Calculated properties

Task: estimate the rev-vdW-DF2 result for the reaction 4 Ti(CH3)Cl3(g) + 3/2 (CH3)2NNH2(g) → TiN(s) + 3 TiCl4(g) + 1/2 HN(CH3)2(g) + CH3NCH2(g) + 2 CH3(g) + 2 CH4(g) + 1/2 NH3(g) (remark: this method missed its lab check, putting depositions too far uphill).
Answer: ΔE_rxn (electronic) -1.77 eV, Gibbs free energy of reaction at 200 °C and 1 bar partial pressure of each gas -3.94 eV, Gibbs free energy of reaction at 300 °C and 1 bar partial pressure of each gas -4.33 eV and Gibbs free energy of reaction at 400 °C and 1 bar partial pressure of each gas -4.72 eV

Task: estimate the r2SCAN+rVV10 result for Re at the Cd position (ReCd) in wurtzite cadmium sulphide.
Answer: Re–S nearest-neighbour bond length for charge +3 2.25 Å, off-centre displacement of the Re atom at charge +3 0.02 Å, Re–S nearest-neighbour bond length for charge +2 2.27 Å, off-centre displacement of the Re atom at charge +2 0.01 Å, Re–S nearest-neighbour bond length for charge +1 2.30 Å and off-centre displacement of the Re atom at charge +1 0.03 Å

Task: estimate the PBE0-D3(BJ)//ωB97X-D3(BJ) result for the gas-phase ligand exchange SiH₂(CH₃)[N(CH₃)₂] + AlH₃ ⟶ SiH₃N(CH₃)₂ + AlH₂(CH₃) (remark: not checked against measurements).
Answer: Δ_rH(298 K) 2.5 kJ/mol

Q: What does RPBE//r2SCAN+rVV10 give for the reaction Ga-O-H* + InMe3 → Ga-O-InMe2* + CH4 (next cycle's ligand exchange; following O-H* + GaMe3 → O-GaMe2* + CH4 and then O-GaMe2* + H2O → O-GaMe(OH)* + CH4 and then O-GaMe(OH)* + H2O → O-Ga(OH)2* + CH4; the grafted Ga is bonded to one O and one OH of the surface) on (101) face of α-cristobalite (SiO₂) bearing 4.9 single silanols (≡Si–OH) per square nanometre (lateral cell size 1.63 nm²) (remark: not checked against measurements; the reference surface relaxed to a lower form; the starting fragment isn't quite the equation's)?
A: The reactant adsorption energy (negative if bound) is -0.16 eV, the reaction energy with reactants and products at infinite separation is -1.09 eV, the reaction energy ΔE_r before product desorption, referenced to the separated reactants is -0.71 eV and the desorption energy of the gas-phase product is -0.38 eV.